Calculated properties

Q: What does DFT (r2SCAN) give for SrRh2GeP [I4mm]?
A: The elastic constant C11 is 189 GPa, the elastic constant C12 is 78.4 GPa, the elastic constant C13 is 54.0 GPa, the elastic constant C33 is 64.4 GPa, the elastic constant C44 is 33.2 GPa and the elastic constant C66 is 97.0 GPa.